Simulation summary

Sr3CdIn2Al6Sb3 (space group P31m, #157) by PBE+rVV10L (remark: doubtful: it includes the strain energy of another functional's geometry) → E_mix (ref. SrInAl2Sb and SrCdAl2Sb, both P3m1) 0.890 meV per atom